{"formula": "monoclinic Ir4Tl4AlB", "sg": "C2/m, No. 12", "xc": "r²SCAN", "ΔE_f [eV/atom]": 0.01}
{"formula": "KLi2P", "sg": "R3m", "xc": "GGA-PBEsol", "ΔE_f [eV/atom]": -0.53}
{"formula": "LaIrAl3", "sg": "I4mm", "xc": "GGA-PBEsol", "ΔE_f [eV/atom]": -0.65}
{"formula": "monoclinic AuZn2", "sg": "C2/m, No. 12", "xc": "GGA-PBEsol", "ΔE_f [eV/atom]": -0.16}
{"formula": "tetragonal TiNbCu2Si4", "sg": "P4mm, No. 99", "xc": "GGA-PBEsol", "ΔE_f [eV/atom]": -0.54}
{"formula": "MoWSe2Te2", "sg": "P3m1", "xc": "rVV10", "ΔE_f [eV/atom]": -0.28}
{"formula": "tetragonal TiRhAl5", "sg": "P4/mmm, No. 123", "xc": "LDA", "ΔE_f [eV/atom]": -0.58}
{"formula": "tetragonal MgWRh2", "sg": "P4/mmm, No. 123", "xc": "r2SCAN+SOC", "ΔE_f [eV/atom]": -0.32}
{"formula": "monoclinic BiInSb2Te6", "sg": "Cm, No. 8", "xc": "r2SCAN+rVV10", "remark": "doubtful: it includes the strain energy of another functional's geometry", "ΔE_f [eV/atom]": -0.23}
{"formula": "monoclinic Sn2Ge3S2Te3", "sg": "Cm, No. 8", "xc": "HSE", "remark": "doubtful: it includes the strain energy of another functional's geometry", "ΔE_f [eV/atom]": -0.13}
{"formula": "orthorhombic AgAuC2N2S2", "sg": "Pmn21, No. 31", "xc": "HSE", "ΔE_f [eV/atom]": 0.32}
{"formula": "CsRbPbBrI3", "sg": "Imm2", "xc": "PET-MAD-S 1.6 (machine-learned potential)", "ΔE_f [eV/atom]": -1.53}
{"formula": "tetragonal Ti4WIr3", "sg": "I4/mmm, No. 139", "xc": "BLYP", "remark": "doubtful: it includes the strain energy of another functional's geometry", "ΔE_f [eV/atom]": -0.74}
{"formula": "MgZn5S2Te4", "sg": "P3m1", "xc": "MACE-MPA-0 (machine-learned potential)", "ΔE_f [eV/atom]": -0.59}
{"formula": "rhombohedral Zr2InN", "sg": "R-3m, No. 166", "xc": "MACE-MPA-0 (machine-learned potential)", "ΔE_f [eV/atom]": -1.09}
{"formula": "tetragonal MgIn2SiN4", "sg": "I-42m, No. 121", "xc": "RPA@r2SCAN", "ΔE_f [eV/atom]": -0.62}